With PBEsol on HSE06 geometries, we obtain for Al replacing Ge adjacent to a missing O atom (Al_{Ge}–V_{O}) in α-quartz GeO2 (charge 0, spin 1/2, about C1 symmetry, nucleus: Ge with 4 O at 1.73 to 1.75 Å, 3.17 Å from the atom with the most spin) an e²qQ/h of ⁷³Ge of 8.55 MHz and a site spin magnetisation (Voronoi-cell integration) of 0.015 electrons.
Calculations on Ge on Si's site next to interstitial Li in α-quartz SiO2 in P3221 (charge 0, spin 1/2, about C1 symmetry, nucleus: Ge with 4 O at 1.78 to 2.01 Å, part of the defect and with the most spin) with PBEsol on HSE06 geometries (remark: this charge is never the stable one) yield an e²qQ/h of ⁷³Ge of -32.7 MHz and a site spin magnetisation (Voronoi-cell integration) of 0.430 electrons.